Task: estimate the DFT-r2SCAN result for NbRu4Ge3 (space group Pmmm).
Answer: average volume per atom 14 Å^3/atom